Calculated properties

4H-SiC [P63mc], B on C's site next to N on C's site, in its lowest form at each charge
functional: r²SCAN
remark: not checked against measurements
lowest eigenvalue of the elastic dipole tensor in charge state 0 (positive for lattice expansion): 2.7 eV
middle principal value of the elastic dipole tensor P_ij at q = 0 (positive = expands the crystal): 3.2 eV
P_1 in the 0 charge state (elastic dipole principal values ordered P_1 ≥ P_2 ≥ P_3, positive for dilatation of the crystal): 3.7 eV

HfO2 [Pca21], Mg on Hf's site next to Si on Hf's site, in its lowest form at each charge
functional: HSE06
remark: not checked against measurements
lowest principal value of the defect elastic dipole, q = -2, Fermi energy at the valence-band maximum (expansion positive): -10.0 eV
intermediate principal value of the force dipole tensor (elastic dipole, positive for dilation of the crystal) in the -2 charge state, E_F at the valence band top: -4.0 eV
P_max(q = -2, E_F = E_VBM), largest eigenvalue of the elastic dipole tensor (positive = expansion): 6.6 eV